tetragonal Ni3NbSe5 (space group P4/mmm, No. 123) / r2SCAN+rVV10 / volume: 17 Å³/atom
trigonal Cr5VTa2Ti (space group P-3m1, No. 164) / derived from r2SCAN and from the RPA on formation and cohesion (on r2SCAN's orbitals) / RPA formation energy minus that of the density functional: -0.14 eV/atom
tetragonal Y3SiH4(100) slab (space group P4/mmm, No. 123) / r2SCAN meta-GGA / surface energy: 1.2 J/m^2
hexagonal MoVCa2N4 (space group P63/mmc, No. 194) / r2SCAN meta-GGA / volume: 11 Å³/atom
Sc2ZrSiP2S12 (space group P-1) / r2SCAN+rVV10 / magnetization M: 0.0 μB/atom
B27 TiSi(210) slab / r2SCAN meta-GGA / surface energy: 1.6 J/m^2
trigonal ReCu2Cl6 (space group P-31c, No. 163) / r2SCAN+rVV10 / bulk modulus B0: 23 GPa
ZrV2O6 (space group P21/c) / r2SCAN+U+rVV10 / site magnetic moment (max.): 0.79 μ_B / μ_0M_s: 0.25 T / E(lowest non-FM order) − E(FM): 1 meV per magnetic atom
trigonal TaSn2YN4 (space group P-3m1, No. 164) / r2SCAN+rVV10 / magnetization M: 0.0 μB/atom
rhombohedral V6Mg7CaO14 (space group R-3, No. 148) / r2SCAN+U / magnetization M: 0.0 μB/atom
tetragonal NbAu2BaS4 (space group I4/mmm, No. 139) / r2SCAN meta-GGA / formation enthalpy: -1.0 eV/atom
Hg2CdTe2S (space group Cmc21), (100) surface / r2SCAN+rVV10 / valence band maximum below the vacuum level: 5.5 eV
tetragonal V2Ti5N8 (space group I4/mmm, No. 139) / r2SCAN meta-GGA / calculated density: 5.17 g cm⁻³ / ΔE vs. competing phases: 53 meV/atom / atomization energy per atom: 6.37 eV/atom / density of states at the Fermi level: 0.34 per eV per atom
orthorhombic Zn3Hf(001) slab (space group Cmcm, No. 63) / r2SCAN meta-GGA / work function Φ: 4.4 eV
triclinic La2SiN2S2 (space group P-1, No. 2) / r2SCAN+rVV10 / calculated density: 4.46 g cm⁻³ / ΔE vs. competing phases: 50 meV/atom / atomization energy per atom: 6.15 eV/atom
trigonal MgSb2SiTe6 (space group P-3, No. 147) / r2SCAN+rVV10 / calculated density: 5.62 g cm⁻³ / ΔE vs. competing phases: 35 meV/atom / atomization energy per atom: 3.00 eV/atom / density of states at the Fermi level: 0.32 per eV per atom
rhombohedral HfNiCu2O6 (space group R3, No. 146), start: HSE06 / DFT (HSE06) / HSE06 generalized Kohn–Sham gap underlying the G₀W₀ calculation: 1.68 eV
SiTe4 (space group P-4) / HSE06 hybrid DFT / calculated smallest valence-to-conduction band separation at the same k-point: 1.03 eV
cubic AlGaNi(110) slab (space group F-43m, No. 216), treated as non-magnetic / r2SCAN meta-GGA / surface energy: 1.5 J/m^2
monoclinic Zr3AlN5 (space group C2/m, No. 12) / PET-MAD, harmonic, on a structure that the potential relaxed and DFT didn't / wavenumber of the lowest-lying q = 0 optical phonon computed with an ML potential (negative for an unstable mode): 82 cm^-1 / MLIP highest zone-center phonon frequency without the non-analytical correction: 823 cm^-1 / phonon ω_min over cell-doubling q (ML potential, < 0 if imaginary): 48 cm^-1 / wavenumber of the largest imaginary mode from a machine-learned force field (written as negative, 0 if absent): 0 cm^-1 / maximum phonon frequency (machine-learning potential): 833 cm^-1 / average vibrational frequency calculated with a machine-learned force field: 398 cm^-1
Nb2Te3 (space group Cmc21), no spin / r2SCAN+rVV10 / formation enthalpy: -0.5 eV/atom
tetragonal Co4VH5 (space group I4/m, No. 87) / DFT (PBEsol) / magnetization M: 0.1 μB/atom
triclinic V8Al2YNa2CsSi14O46 (space group P1, No. 1) / r2SCAN+U+rVV10 / volume: 17 Å³/atom
NaMnSe2 (space group Fd-3m) / r2SCAN meta-GGA / calculated density: 4.63 g cm⁻³ / ΔE vs. competing phases: 26 meV/atom / atomization energy per atom: 3.32 eV/atom / density of states at the Fermi level: 0.54 per eV per atom
monoclinic ZrLa2O5 (space group P21/m, No. 11) / r2SCAN meta-GGA / calculated density: 5.93 g cm⁻³ / ΔE vs. competing phases: 10 meV/atom / atomization energy per atom: 7.22 eV/atom
orthorhombic NaTlRhMo2O15P3 (space group Pmn21, No. 31) / r2SCAN+U / calculated density: 4.69 g cm⁻³ / ΔE vs. competing phases: 41 meV/atom
rhombohedral Ge2S3F2 (space group R3c, No. 161) / r2SCAN+rVV10 / magnetization M: 0.0 μB/atom
monoclinic Be5CaP4(201) slab (space group P2/m, No. 10) / r2SCAN meta-GGA / surface energy: 0.5 J/m^2
BaMg2In2N4 (space group P42/m) / r2SCAN meta-GGA / volume: 16 Å³/atom
monoclinic TaOI2Cl(201) slab (space group C2/m, No. 12) / r2SCAN+rVV10 / surface energy: 0.2 J/m^2
trigonal RuCo2Tc (space group P3m1, No. 156) / r2SCAN meta-GGA / formation enthalpy: 0.1 eV/atom
YTaF8 (space group P422) / r2SCAN+rVV10 / formation enthalpy: -3.9 eV/atom